{"formula": "Sr₂ScTiO₆", "sg": "No. 225", "xc": "HSE", "B_0 [GPa]": 160}
{"formula": "Cd5HgS2Se4", "sg": "P1", "xc": "PET-OMAD-S (machine-learned potential)", "B_0 [GPa]": 53}
{"formula": "Y₃InO", "sg": "No. 194", "xc": "HSE", "B_0 [GPa]": 73}
{"formula": "La₅AgPb₃", "sg": "No. 193", "xc": "r²SCAN", "B_0 [GPa]": 50}
{"formula": "Co₅Pt₆Ni", "sg": "No. 71", "xc": "MACE-MPA-0 (machine-learned potential)", "B_0 [GPa]": 233}
{"formula": "C8N4H24BrCl", "sg": "P21", "xc": "MACE-MPA-0 (machine-learned potential)", "B_0 [GPa]": 10}
{"formula": "PdNi2Zn3", "sg": "P4/mmm", "xc": "GGA-PBEsol", "B_0 [GPa]": 171}
{"formula": "Ga3AlP2NAs", "sg": "Pm", "xc": "r²SCAN", "B_0 [GPa]": 96}
{"formula": "rock-salt HgTe", "sg": "Fm-3m", "xc": "HSE", "B_0 [GPa]": 55, "experimental value": "HgTe (4-coordinated): bulk modulus = 42.3 GPa"}
{"formula": "ordered Hf₀.₅Zr₀.₅TiSnS₆", "sg": "No. 1", "xc": "PET-OMat-S+D3(BJ) (machine-learned potential)", "B_0 [GPa]": 40}
{"formula": "La₃AlS₆", "sg": "No. 146", "xc": "PET-MAD-S 1.6 (machine-learned potential)", "B_0 [GPa]": 64}
{"formula": "ordered Si₀.₇₅Ge₀.₂₅C", "sg": "No. 38", "xc": "GGA-PBEsol", "B_0 [GPa]": 197}